Relaxed structures from a DFT study of Ga on Si's site near the interface of Si3N4 on the polar faces of Al0.25Ga0.75N

They can include metastable forms and reference structures, such as a clean host or a free molecule. Learned potentials proposed many of the starting structures, and made any amorphous part.

A periodic cell (Al40Ga111H42N292Si99, net moment 1 μB), relaxed in HSE06:
584
Lattice="11.0371 11.4701 0 -11.9201 11.4701 0 -0.3003 -0.2072 23.7841" pbc="T T T"
H -4.182 10.318 0.016
H 7.293 10.323 0.018
N 0.045 6.639 0.526
N -1.724 12.677 0.485
N 9.76 12.68 0.469
N -0.405 18.111 0.543
N -2.297 4.421 0.668
N -2.749 15.885 0.682
N 0.756 3.528 0.829
N 2.127 8.905 0.841
N -0.914 9.689 0.824
N -7.173 11.078 0.764
N 4.313 11.078 0.778
N -4.928 13.454 0.802
N 6.556 13.459 0.801
N -8.085 14.187 0.825
N 3.397 14.196 0.843
N -5.829 16.499 0.762
N 5.663 16.51 0.776
N 1.682 20.373 0.847
N -1.356 21.156 0.828
N -3.169 7.38 0.913
N -6.234 8.045 0.916
N 5.248 8.044 0.91
N 0.307 15.002 0.852
N -3.613 18.847 0.922
N 3.103 5.809 0.96
N -4.007 10.423 1.003
N 7.475 10.426 1.004
N -10.283 11.889 0.955
N 1.198 11.894 0.963
N 2.661 17.281 0.969
Ga -3.18 13.975 1.25
Ga 8.308 13.978 1.238
Ga -1.334 7.863 1.325
Al -2.229 10.972 1.32
Al 9.255 10.977 1.316
Ga -1.78 19.335 1.34
Al 0.409 1.684 1.351
Ga -0.521 4.878 1.386
Ga -3.633 5.582 1.446
Al 4.767 6.27 1.449
Ga 1.791 7.054 1.367
Al 0.841 10.194 1.42
Ga -5.382 11.746 1.418
Ga 6.104 11.752 1.423
Ga -8.555 12.366 1.43
Ga 2.927 12.371 1.433
Al -0.034 13.155 1.363
Ga -6.233 14.664 1.395
Ga 5.254 14.671 1.398
Ga -0.973 16.35 1.402
Ga -4.088 17.048 1.445
Ga 1.347 18.524 1.38
Al 0.398 21.663 1.423
Ga 2.582 4.096 1.451
Ga -4.489 8.633 1.541
Ga 6.991 8.637 1.541
Ga -7.577 9.333 1.495
Ga 3.905 9.33 1.492
Ga 2.14 15.57 1.466
Al 4.326 17.743 1.459
N -2.683 2.519 3.249
N -2.254 10.938 3.234
N 9.23 10.94 3.234
N 0.358 1.757 3.268
N -0.513 4.846 3.3
N -1.377 7.841 3.285
N 0.862 10.076 3.326
N -0.085 13.228 3.277
N -3.13 13.988 3.256
N -0.959 16.319 3.315
N -1.818 19.312 3.299
N 0.42 21.546 3.33
N 2.576 4.052 3.397
N -3.649 5.549 3.368
N -6.652 6.329 3.379
N 4.83 6.328 3.368
N 1.733 7.111 3.363
N -4.531 8.612 3.449
N 6.952 8.615 3.449
N -7.582 9.32 3.42
N 3.901 9.32 3.416
N -5.395 11.674 3.367
N 6.091 11.678 3.369
N -8.426 12.424 3.378
N 3.055 12.427 3.381
N -6.259 14.791 3.354
N 5.224 14.794 3.358
N 2.132 15.526 3.411
N -4.094 17.018 3.368
N 1.29 18.582 3.377
Ga -1.379 1.244 3.939
Ga -2.272 4.288 3.95
Al 3.044 5.826 3.908
Ga -0.934 9.645 3.922
Ga -10.233 11.918 3.913
Ga 1.247 11.918 3.909
Ga -1.825 12.712 3.94
Ga -4.925 13.481 3.926
Ga 6.561 13.486 3.925
Al 2.6 17.3 3.924
Ga -1.373 21.119 3.933
Ga 0.804 3.521 3.959
Ga -0.034 6.606 3.982
Ga -3.147 7.343 3.977
Al -6.263 8.078 4.015
Al 5.22 8.076 4.007
Al 2.141 8.851 3.987
Ga -4.029 10.433 3.967
Ga 7.457 10.436 3.968
Ga -7.135 11.142 4.034
Ga 4.35 11.143 4.024
Ga -8.017 14.223 3.985
Ga 3.466 14.228 3.986
Ga 0.36 14.993 3.967
Ga -2.719 15.757 3.955
Al -5.832 16.524 3.973
Al 5.65 16.527 3.976
Ga -0.475 18.079 3.998
Ga -3.59 18.812 3.979
Al 1.697 20.323 3.999
N 3.003 5.833 5.834
N -1.382 1.224 5.893
N 0.774 3.54 5.915
N -2.227 4.296 5.9
N -0.035 6.552 5.929
N -3.147 7.355 5.912
N -6.288 8.123 5.895
N 5.198 8.121 5.884
N -9.316 8.846 5.901
N 2.168 8.843 5.886
N -0.95 9.644 5.871
N -4.062 10.449 5.917
N 7.425 10.451 5.919
N -10.228 11.926 5.887
N 1.252 11.928 5.886
N -1.828 12.692 5.892
N -4.934 13.422 5.899
N 6.549 13.426 5.899
N -8.026 14.214 5.926
N 3.456 14.221 5.928
N 0.331 15.01 5.924
N -2.669 15.764 5.907
N -5.812 16.506 5.858
N 5.666 16.51 5.862
N 2.556 17.308 5.854
N -0.474 18.022 5.949
N -3.584 18.825 5.915
N -1.386 21.117 5.884
N -7.112 11.123 5.984
N 4.375 11.126 5.972
Ga -2.716 2.496 6.514
Ga 2.569 4.045 6.516
Al -0.497 4.796 6.52
Ga -3.605 5.553 6.499
Ga 4.772 6.314 6.508
Al 1.721 7.079 6.468
Ga -1.368 7.865 6.526
Ga -4.506 8.639 6.507
Ga 6.977 8.64 6.503
Al -7.585 9.358 6.524
Al 3.902 9.359 6.502
Ga -10.648 10.142 6.547
Ga 0.828 10.134 6.522
Ga -2.275 10.909 6.533
Ga 9.211 10.914 6.545
Al -5.376 11.677 6.532
Al 6.11 11.68 6.526
Ga 3.02 12.43 6.541
Ga -0.063 13.202 6.546
Ga -3.164 13.962 6.514
Ga -6.254 14.722 6.531
Ga 5.23 14.725 6.533
Ga 2.127 15.516 6.522
Al -0.939 16.266 6.528
Ga -4.049 17.023 6.499
Ga 4.332 17.784 6.519
Al 1.28 18.558 6.496
Ga -1.808 19.34 6.536
Ga 0.385 1.734 6.554
Ga -8.469 12.429 6.56
N -0.491 4.783 8.417
N -3.655 5.544 8.436
N 1.723 7.067 8.35
N -4.539 8.616 8.45
N 6.947 8.621 8.447
N -7.559 9.317 8.413
N 3.935 9.323 8.386
N -5.388 11.678 8.435
N 6.099 11.681 8.431
N -0.93 16.246 8.429
N -4.095 17.015 8.435
N 1.283 18.552 8.388
N 0.413 1.693 8.524
N -2.723 2.497 8.457
N 2.609 3.997 8.476
N -6.658 6.301 8.481
N 4.824 6.308 8.468
N -1.378 7.898 8.465
N -10.635 10.181 8.519
N 0.841 10.168 8.488
N -2.281 10.905 8.48
N 9.21 10.908 8.498
N -8.502 12.462 8.52
N 2.994 12.463 8.498
N -0.037 13.158 8.528
N -3.17 13.96 8.458
N -6.291 14.745 8.489
N 5.19 14.746 8.493
N 2.163 15.464 8.489
N -1.814 19.371 8.478
Ga -2.281 4.305 9.033
Ga -0.038 6.596 9.019
Ga -3.169 7.351 9.016
Al -6.261 8.078 9.032
Al 5.224 8.081 9.022
Ga 2.166 8.827 9.044
Ga -2.728 15.768 9.032
Al -5.819 16.494 9.048
Ga -0.482 18.063 9.031
Ga -3.609 18.823 9.016
Ga -1.393 1.231 9.11
Ga 0.841 3.509 9.127
Al -5.373 5.023 9.059
Ga 3.019 5.803 9.085
Ga -9.326 8.848 9.111
Ga -4.06 10.398 9.096
Ga 7.425 10.403 9.088
Ga -7.173 11.124 9.063
Ga 4.317 11.122 9.05
Al 1.29 11.903 9.093
Ga -1.855 12.683 9.102
Ga -4.948 13.457 9.099
Ga 6.54 13.46 9.096
Al -8.026 14.218 9.099
Al 3.458 14.215 9.097
Ga 0.397 14.972 9.122
Ga 2.576 17.272 9.099
Ga -0.937 9.686 9.174
Al -10.207 11.915 9.163
Ga -1.362 21.156 9.192
N -0.015 6.637 10.944
N -3.141 7.372 10.924
N -6.279 8.063 10.92
N 5.211 8.079 10.909
N -5.8 16.461 10.94
N -3.581 18.844 10.923
N -2.284 4.309 10.959
N -5.354 4.986 10.957
N 2.961 5.827 11.032
N 2.207 8.755 10.982
N -4.063 10.397 11.05
N -7.227 11.034 10.997
N 4.267 11.037 10.992
N 1.261 11.894 10.995
N -8.022 14.222 10.995
N 3.459 14.215 10.997
N -2.729 15.766 10.954
N -0.465 18.086 10.955
N -1.416 1.29 11.055
N 0.816 3.489 11.123
N -9.308 8.789 11.079
N 7.422 10.407 11.055
N -10.245 11.91 11.082
N -1.855 12.742 11.063
N -4.885 13.439 11.07
N 6.595 13.44 11.07
N 2.509 17.279 11.051
N -0.94 9.751 11.172
N 0.365 14.907 11.171
N -1.369 21.212 11.211
Ga -0.508 4.864 11.526
Al -0.08 13.092 11.461
Ga -0.964 16.314 11.536
Al 0.35 1.701 11.644
Al -2.694 2.577 11.587
Ga -3.619 5.616 11.591
Ga -6.706 6.252 11.566
Ga 4.777 6.267 11.552
Ga -1.382 7.902 11.588
Ga -4.506 8.585 11.562
Ga 6.976 8.587 11.564
Al -7.558 9.254 11.603
Al 3.915 9.256 11.587
Ga -5.467 11.624 11.609
Ga 6.015 11.631 11.609
Al -3.138 14.032 11.593
Ga -6.259 14.689 11.632
Ga 5.223 14.681 11.633
Ga -4.069 17.08 11.57
Ga -1.829 19.357 11.607
Al 1.676 7.069 11.672
Ga 0.963 10.048 11.699
Ga -8.455 12.424 11.701
Ga 3.028 12.406 11.681
Al 1.221 18.526 11.682
Ga 2.603 4.045 11.774
Ga 9.126 11.021 11.752
Ga 2.162 15.491 11.794
Ga -10.541 10.107 11.864
Ga -2.39 11.017 11.864
H 0.234 1.507 13.223
H -0.185 12.301 13.171
H -8.272 12.59 13.282
H 3.126 12.57 13.265
N -2.545 2.957 13.395
N 4.997 6.115 13.45
N -5.914 11.455 13.426
N 5.625 11.497 13.448
N -2.939 14.418 13.392
N -0.67 5.222 13.453
N -3.39 5.784 13.506
N -6.498 6.072 13.47
N 1.384 7.249 13.546
N -1.489 7.843 13.487
N -4.516 8.258 13.45
N 6.96 8.278 13.454
N 4.04 8.73 13.542
N -1.123 16.666 13.462
N -3.852 17.236 13.477
N -1.944 19.274 13.5
N 2.941 4.288 13.649
N -7.428 8.666 13.557
N 1.609 9.956 13.569
N 0.941 18.619 13.552
N -2.994 11.53 13.715
N -6.373 14.608 13.719
N 5.098 14.577 13.745
N 2.478 15.675 13.681
N -9.912 9.825 13.813
N 8.563 11.486 13.809
Si -2.316 4.579 13.935
H -0.006 4.56 13.881
H -7.208 9.603 13.933
H 4.289 9.669 13.896
Si -2.78 16.041 13.927
H -0.457 16.008 13.88
Si -3.079 7.431 14.007
Si -6 7.586 14.046
Si 5.453 7.633 14.035
H -5.404 14.844 13.954
H 6.066 14.832 13.967
Si -3.546 18.874 14.004
Si -0.206 6.875 14.103
Si -0.665 18.31 14.12
Si -7.376 16.129 14.205
Si 4.075 16.084 14.216
H 0.451 2.655 14.304
Si 2.321 8.521 14.286
Ga 0.475 11.161 14.251
H -0.098 14.108 14.283
Si 1.936 19.81 14.313
H 9.301 10.99 14.359
Si -4.536 11.189 14.426
Si 6.945 11.194 14.495
Si -6.342 12.799 14.45
Si 5.145 12.807 14.509
Si -3.129 13.129 14.5
Si 8.388 13.204 14.577
N 0.555 3.397 15.005
N 0.066 14.79 15.013
Si 2.174 3.913 15.116
Si -10.585 10.605 15.106
N -4.71 12.858 15.13
N 6.81 12.858 15.168
Si 1.718 15.283 15.155
H -1.748 10.321 15.38
N -10.404 12.277 15.379
N -1.253 22.123 15.528
N -2.264 4.336 15.602
N -0.844 10.709 15.625
N 0.895 12.438 15.603
N -2.747 15.844 15.597
N 5.639 7.679 15.747
N -2.977 7.935 15.709
N -8.562 14.216 15.703
N -3.481 19.302 15.716
N -1.382 1.849 15.77
N -5.779 7.634 15.759
N -4.909 10.186 15.76
N 6.609 10.181 15.8
N -7.288 11.94 15.778
N 4.208 11.901 15.824
N -1.952 13.333 15.81
N 2.851 14.068 15.756
N -0.37 6.816 15.853
N 4.193 16.223 15.94
N -7.22 16.304 15.939
N -0.838 18.255 15.871
Si -0.855 3.47 16.024
N -8.677 8.03 16.004
N 2.739 8.239 16.011
Si -1.383 14.94 16.034
Si -0.104 0.81 16.132
Si -8.91 12.656 16.145
H -2.401 5.14 16.199
N 1.955 5.28 16.23
H -2.878 16.651 16.187
Si -4.447 8.612 16.277
Si 7.013 8.579 16.294
Si -0.743 12.337 16.336
Si 2.518 12.481 16.323
N 1.47 16.664 16.254
Si -1.617 7.648 16.741
Si -7.108 7.92 16.741
Si 4.316 7.967 16.735
N -10.197 10.019 16.742
Si -2.128 19.054 16.748
Si -6.215 10.868 16.758
Si 5.303 10.863 16.803
Si -7.391 14.814 16.831
H -5.52 13.52 16.905
H 5.954 13.54 16.938
Si 4.016 14.741 16.854
Si 3.441 5.395 17.047
Si 0.503 5.774 16.993
N 1.559 10.522 16.966
Si 0.03 17.205 17.008
Si 2.974 16.843 17.05
Si -0.81 21.67 17.146
Si -0.079 10.29 17.202
Si -8.971 9.157 17.438
N -7.237 9.568 17.366
N 4.318 9.575 17.45
N -0.404 4.238 17.46
Si 2.574 9.334 17.476
N -0.884 15.666 17.473
N -6.237 13.83 17.569
N 5.224 13.822 17.596
H -4.646 6.082 17.676
N -0.979 8.981 17.748
H -5.119 17.535 17.703
N -9.348 12.841 17.787
N -1.625 20.387 17.786
N -0.151 0.315 17.855
N -2.055 6.501 17.928
N 4.019 6.722 17.928
N 2.181 12.862 17.934
N -2.525 17.905 17.945
N 3.599 18.157 17.936
N -4.388 8.781 17.995
N 7.097 8.769 18.009
N -5.078 11.594 18.024
N 6.433 11.604 18.046
N -0.607 11.823 17.954
N 3.492 4.012 18.052
N 3.036 15.481 18.078
H -9.906 12.106 18.193
N 0.625 6.75 18.434
H 1.777 12.1 18.447
N 0.157 18.207 18.438
H 8.331 13.627 18.481
Si -3.523 6.033 18.627
Si -4.114 10.367 18.727
Si 7.383 10.36 18.735
H -3.23 13.622 18.651
Si -3.996 17.473 18.654
Si -9.253 14.213 18.793
Si -1.406 3.909 18.9
Si 2.218 14.256 18.875
Si -1.874 15.361 18.928
N -1.82 2.226 18.973
Si -6.019 12.757 18.996
Si 5.493 12.759 19.016
N -2.295 13.682 19.039
N -3.112 4.463 19.174
Si -0.889 6.536 19.219
N -9.376 8.845 19.177
N 2.124 8.872 19.189
N -3.575 15.908 19.199
Si -1.36 17.992 19.227
Si -1.112 0.696 19.275
Si -1.322 9.325 19.447
N -2.503 10.659 19.356
N 8.984 10.679 19.361
Si -1.585 12.158 19.358
Si -1.809 20.774 19.487
Si -4.977 8.135 19.557
Si 6.498 8.132 19.566
Si 4.267 6.294 19.655
Si 3.825 17.754 19.661
N 1.297 3.046 19.823
Si 1.622 7.285 19.771
N -6.944 11.415 19.801
N 4.544 11.45 19.824
Si 1.156 18.738 19.785
N -0.544 4.999 19.927
N 0.816 14.52 19.862
N -1.005 16.462 19.941
N -8.114 13.776 19.978
N -6.502 16.387 20.017
N 4.982 16.398 20.032
N 2.569 5.873 20.125
N -3.967 6.881 20.086
N -1.57 7.81 20.137
N -6.586 7.933 20.099
N 4.893 7.933 20.115
N 3.322 13.83 20.09
N 2.116 17.338 20.133
N -4.425 18.339 20.106
N -4.846 9.762 20.164
N 6.638 9.761 20.17
N -5.53 13.964 20.215
N 5.959 13.985 20.218
N -2.026 19.253 20.169
Si -4.369 4.093 20.275
Si -4.824 15.535 20.293
N -0.007 9.91 20.436
Si -9.759 10.069 20.416
Si 1.735 10.078 20.438
N -9.782 11.797 20.356
N 1.707 11.804 20.417
N -0.465 21.366 20.436
Si 1.131 4.677 20.462
Si 0.661 16.147 20.491
Si -6.695 9.75 20.642
Si -8.15 12.212 20.647
Si -7.032 14.849 20.603
Si 4.468 14.865 20.643
Si 4.79 9.758 20.654
Si 3.34 12.241 20.686
Si 1.131 1.611 20.901
Si 0.685 13.081 20.943
H -0.822 22.179 20.95
N -0.487 0.947 20.994
H -0.377 10.691 20.987
N -0.932 12.4 21.048
Si -2.77 7.403 21.299
H 0.153 8.232 21.332
Si -3.23 18.854 21.32
H -0.296 19.7 21.346
N 0.701 7.374 21.385
N 0.248 18.839 21.402
N -8.336 9.894 21.509
N 3.158 9.899 21.527
Si -4.215 10.1 21.761
Si 7.269 10.102 21.766
N -4.119 4.349 22.021
N -3.549 11.759 22.019
N 7.937 11.758 22.015
N -4.574 15.796 22.033
N 0.778 4.84 22.177
N -1.923 6.053 22.198
N -3.271 8.757 22.168
N 8.205 8.754 22.176
N -5.947 10.154 22.247
N 0.32 16.315 22.201
N -2.382 17.511 22.221
N 5.543 10.162 22.256
H -4.362 12.311 22.308
H 7.132 12.304 22.337
N -7.852 12.415 22.325
N -7.411 15.119 22.262
N 4.098 15.135 22.302
Si -1.664 1.266 22.372
N 1.67 2.305 22.39
N -1.364 3.047 22.376
H 5.464 6.142 22.391
H -5.99 6.162 22.407
N 3.645 12.425 22.362
Si -2.114 12.733 22.406
N 1.231 13.786 22.422
N -1.812 14.513 22.397
Si -0.159 6.253 22.483
Si -0.619 17.724 22.505
Si -2.511 4.425 22.677
Si -2.965 15.883 22.692
Si -7.426 10.832 22.797
Si 4.066 10.837 22.814
Si -6.158 16.223 22.791
Si 5.345 16.242 22.806
Si 0.373 3.36 22.889
Si -8.496 13.887 22.888
Si 2.994 13.903 22.905
Si -0.074 14.832 22.914
H 1.896 8.687 23.606
H -1.265 9.465 23.586
H 1.449 20.151 23.612
H -1.706 20.928 23.591
H -3.524 7.329 23.687
H -6.506 7.885 23.681
H 4.978 7.887 23.676
H -3.962 18.798 23.696
